Within r2SCAN+rVV10, wurtzite AlN with B on 16.7% of the cation sites and Gd on 16.7% of the cation sites (stress-free, one quasi-random Al32B8Gd8N48 cell) is found to have a volume per cation site of 22.05 Å3, a c-to-a ratio of 1.517 and an average internal parameter u of 0.3846.
Within PBE0-D3(BJ), the gas-phase reaction Mo(NEt2)6 → Mo(NHEt)(NEt2)5 + C2H4 (remark: a species has a lower, rearranged form) is found to have an imaginary frequency of the transition state (absolute value) of 1869 cm^-1, a transition-state C-H bond length (bond being broken) of 1.625 angstrom, a transition-state N-C bond length (bond being broken) of 1.526 angstrom and a length of the incipient N-H bond at the first-order saddle point of 1.173 angstrom.
the gas-phase ion-pair formation e⁻ + Ge(SiH3)2 → Ge(SiH3)⁺ + SiH3⁻ + e⁻ was studied in r2SCAN-D4//ωB97X-D3(BJ) (remark: not checked against measurements), where its thermochemical threshold E_th(0 K) equals 8.80 eV.
Within ωB97M-V//ωB97X-D3(BJ), the gas-phase dissociation AlMe(O2CH) → AlMe + O2CH (remark: not checked against measurements) is found to have a D_0 of 4.09 eV.
the transfer of one bromine atom from adsorbed MoO₂Br₂ to the Mo/N-terminated β-Mo₂N(001) surface to leave adsorbed MoO₂Br was studied in RPBE//rev-vdW-DF2 (remark: it probably has a faster way to split), where its forward barrier E_a,fwd, referenced to the adsorbed reactant equals 0.20 eV and its E_TS − E(gas-phase reactant) equals -3.42 eV.
thermal atomic layer deposition of CoSi₂ by sequential exposure of the Si-terminated CoSi₂(111) surface to Co(Me-amd)2 and Si₃H₈ (doses: 10 Pa for 2 s then 100 Pa for 10 s, with 5 s purges, Me-amd: N,N'-dimethylacetamidinate) was studied in a mean-field microkinetic model on r2SCAN+rVV10//rev-vdW-DF2 (worse than guessing on published processes) (remark: this model missed its lab check; growth from the precursor alone may be false; the precursor already loosens a ligand as it lands; the model has no sink for the precursor's carbon, so any that stays limits growth; the precursor may be bound too weakly, as this method favours another spin; unlimited, CVD-like growth from an endless supply of gas, with solid C favoured), where its net Co growth per cycle at 400 °C equals 4000 atoms/nm² and its net Si growth per cycle at 400 °C equals 8100 atoms/nm².
Within r2SCAN on r2SCAN+rVV10 geometries, a surface F atom (bonded to Al, and to Al of the adsorbate; 0.4 Å above the adsorbate-free surface's top heavy atom) beside intact adsorbed AlMe2Cl on amorphous Al2O3 with 7.2 F per nm² (coverage 0.90 per nm²) (remark: one small patch, and a learned potential made the glass; the surface is metastable, as it has a lower form; a bond of the surface opens) is found to have a ground-state partial charge on F from Bader analysis of -0.89 e and a F Bader charge (core-hole state, incl. hole charge) of -0.07 e.
A C atom (in C14H17Ru; bonded to H, 2 C and Ru; one of 7 alike) of the adsorbed product of the step Ru(EtCp)2 → C14H17Ru* + H* (Ru(EtCp)2 dissociates at a C-H bond of an ethyl's CH3) on Ru(0001), with a quarter layer of O in hcp hollows (2×2) (coverage 0.99 per nm²) was studied in PBEsol ΔSCF on r2SCAN+rVV10 geometries (remark: its lab check passed, but had no case like this; the product may have lower forms), where its C 1s BE (vs. E_F, one-point calibration to experiment) equals 284.41 eV.